SevenNet-l3i5 (machine-learned potential) predicts that VHfN2 (P4/mmm) has a mixing enthalpy with respect to Fm-3m HfN and Fm-3m VN of 27.03 meV per atom. DFT (r2SCAN) predicts that BiPdMg4 (C2/c) has a minimum nearest-neighbour distance of 2.635 Å.